Simulation summary

Q: What does GGA-PBEsol give for the (40$\bar{4}$3) surface plane of hexagonal Ru in P6$_3$/mmc, #194 (vicinal, unreconstructed, terrace plane: (10$\bar{1}$1), terrace termination: short d$_{12}$, edge termination: lowest PBEsol energy, min. CN: 8 (Ru)) (remark: not checked against measurements)?
A: The surface energy per unit area is 3.43 J/m^2.

Q: What does RPBE//rev-vdW-DF2 give for the dissociation of adsorbed CH$_2$CHCHCCH$_2$ into adsorbed CH$_2$CCHCCH$_2$ and H on Ni/Si-terminated NiSi(010) (b < a < c setting) (remark: not checked against measurements)?
A: The surface reaction energy ΔE, each adsorbate in its own cell is 0.10 eV.

Task: estimate the r2SCAN+rVV10 result for Zr(NEtMe)4 adsorbed on TiN(111), with a full layer of O in the places of the next N (non-dissociative adsorption, θ = 0.68 nm⁻²) (remark: an idealized termination; a bond of the surface opens).
Answer: surface deformation energy 1.48 eV, adsorbate deformation energy 0.78 eV, interaction energy between the distorted adsorbate and distorted surface -4.42 eV and nonlocal correlation contribution to the adsorption energy (dispersion) -0.85 eV

Task: estimate the r²SCAN result for the point defect $\mathrm{F_{C}}$ in 4H-CSi (quasi-cubic C site, spin moment 0 μB in charge state +1 and 1 μB in charge state 0) (remark: such values missed their lab check).
Answer: structural relaxation energy of the q = +1 state from the atomic positions of the q = 0 state 0.76 eV, HR factor, q = +1, starting at the q = 0 geometry 14, effective phonon energy ħΩ in charge state +1, along the +1/0 configuration coordinate 52 meV, effective phonon energy ħΩ in charge state 0, along the +1/0 configuration coordinate 36 meV and photoluminescence linewidth at 0 K for recombination of a valence-band hole with the defect in charge state 0 0.43 eV